First-principles data

When rhombohedral Ba3Fe(BO3)3 (R-3, #148) is calculated with r2SCAN+U, the C11 is 140 GPa, the C12 is 56.1 GPa, the C13 is 64.5 GPa, the C33 is 195 GPa, the C44 is 47.3 GPa and the C14 is 0.5 GPa.
We ran r2SCAN meta-GGA on tetragonal Hf-Ga-Bi compound Hf4GaBi (I422, #97) and found that its plasma energy is 2.96 eV, its Fermi velocity vF (rms) is 4.55 ×10⁵ m/s, its resistivity–mean free path product (ρλ) is 27.6 ×10⁻¹⁶ Ω m², its minimum plasma energy ħω_p is 2.57 eV, its largest principal value of ωp is 3.62 eV and its ρ × λ (best axis) is 18.6 ×10⁻¹⁶ Ω m².
We ran r2SCAN+rVV10 on monoclinic C16H18BrNO2 (P21, #4) and found that its me* is 3.90 m₀.
We ran r2SCAN+U on triclinic Mn2Fe3Sn(PO4)6 (P1, #1) and found that its μ_0M_s is 0.37 T and its spin polarization at EF is 100 %.